In₂MoO₆ in P4₂/mnm was studied in DFT-r2SCAN, where its magnetic moment equals 0.00 μB per atom. Within DFT-HSE06, KNd(CO3)2 in Pc (remark: 4f levels left out) is found to have a theoretical E_g^dir of 6.48 eV and a theoretical E_gap with SO coupling of 6.29 eV. SrV2(PO4)2F2 in P1 was studied in r²SCAN+U, where its shear modulus equals 47 GPa and its E-modulus equals 116 GPa. Within DFT-HSE06, Sr₂La₂O₅ in Cmcm is found to have a static dielectric constant κ of 23.3.